First-principles data

Within r2SCAN meta-GGA, the rhodium sulfide Rh3S8 [R-3, no. 148] is found to have a volumetric mass density of 5.11 g cm⁻³, a signed distance to the hull of all other phases (positive above) of -27 meV per atom, an E_coh per atom of 4.12 eV atom⁻¹ and a N(EF) of 0.41 per eV per atom.
Within r2SCAN meta-GGA, Si2O3Te [Ima2] is found to have a volumetric mass density of 3.06 g cm⁻³, a signed distance to the hull of all other phases (positive above) of 102 meV per atom and an E_coh per atom of 5.54 eV atom⁻¹.
rhodium triphosphide [R-3c, no. 167] was studied in r2SCAN meta-GGA, where its volumetric mass density equals 5.47 g cm⁻³ and its N(EF) equals 0.34 per eV per atom. Experiment gives RhP3 (CoAs3 type, Im-3) a density of 5.16 g/cm³.
the barium silver arsenide BaAg2As4 [I4/mmm, no. 139] was studied in r2SCAN+rVV10, where its volumetric mass density equals 5.99 g cm⁻³, its signed distance to the hull of all other phases (positive above) equals 192 meV per atom, its E_coh per atom equals 3.24 eV atom⁻¹ and its N(EF) equals 0.29 per eV per atom.
Within r2SCAN+rVV10, the bismuth copper sulfide BiCuS2 [Pnma, no. 62] is found to have a volumetric mass density of 6.48 g cm⁻³, a signed distance to the hull of all other phases (positive above) of -3 meV per atom and an E_coh per atom of 3.58 eV atom⁻¹. When it is measured, the density is 6.38 g/cm³ (emplectite).
Within r2SCAN+U, Cs2MgMnCl6 [Fm-3m] is found to have a volumetric mass density of 3.49 g cm⁻³ and a signed distance to the hull of all other phases (positive above) of 20 meV per atom.
Within r2SCAN meta-GGA, the titanium gold antimonide Ti6AuSb [Pm-3, no. 200] is found to have a volumetric mass density of 7.40 g cm⁻³, a signed distance to the hull of all other phases (positive above) of 1 meV per atom, an E_coh per atom of 4.67 eV atom⁻¹ and a N(EF) of 0.73 per eV per atom.
NaBaSiP2 [Fmmm, no. 69] was studied in r2SCAN meta-GGA, where its volumetric mass density equals 3.20 g cm⁻³, its signed distance to the hull of all other phases (positive above) equals 167 meV per atom, its E_coh per atom equals 3.56 eV atom⁻¹ and its N(EF) equals 0.02 per eV per atom.
Within r2SCAN meta-GGA, cubic zinc peroxide is found to have a volumetric mass density of 5.59 g cm⁻³, a signed distance to the hull of all other phases (positive above) of 213 meV per atom and an E_coh per atom of 3.27 eV atom⁻¹. Experimentally, it has a density of 5.5 g/cm³.
Rb2SCl6 [Fm-3m] was studied in r2SCAN+rVV10, where its volumetric mass density equals 2.94 g cm⁻³, its signed distance to the hull of all other phases (positive above) equals -73 meV per atom and its E_coh per atom equals 2.68 eV atom⁻¹.
Rb2Po2O5 [Imm2, no. 44] was studied in r2SCAN meta-GGA, where its volumetric mass density equals 6.36 g cm⁻³, its signed distance to the hull of all other phases (positive above) equals 42 meV per atom and its E_coh per atom equals 3.52 eV atom⁻¹.
LaPdBi2 intermetallic [P4/nmm, no. 129] was studied in r2SCAN meta-GGA, where its volumetric mass density equals 9.96 g cm⁻³, its signed distance to the hull of all other phases (positive above) equals 25 meV per atom, its E_coh per atom equals 3.95 eV atom⁻¹ and its N(EF) equals 0.67 per eV per atom.
B2 ScPt [Pm-3m, no. 221] was studied in DFT (PBE), where its volumetric mass density equals 11.06 g cm⁻³, its E_coh per atom equals 6.05 eV atom⁻¹ and its N(EF) equals 0.63 per eV per atom.
Within r2SCAN+rVV10, the cesium mercury cadmium chloride Cs2HgCdCl6 [Fm-3m, no. 225] is found to have a volumetric mass density of 4.54 g cm⁻³, a signed distance to the hull of all other phases (positive above) of 7 meV per atom and an E_coh per atom of 2.83 eV atom⁻¹.
Within r2SCAN+rVV10, AlSiTe3 [P-31m, no. 162] is found to have a volumetric mass density of 4.99 g cm⁻³, a signed distance to the hull of all other phases (positive above) of -26 meV per atom and an E_coh per atom of 3.54 eV atom⁻¹.
Within r2SCAN+rVV10, the barium bismuth nitride BaBiN [Pmmn, no. 59] is found to have a volumetric mass density of 7.73 g cm⁻³, a signed distance to the hull of all other phases (positive above) of 337 meV per atom, an E_coh per atom of 3.64 eV atom⁻¹ and a N(EF) of 0.19 per eV per atom.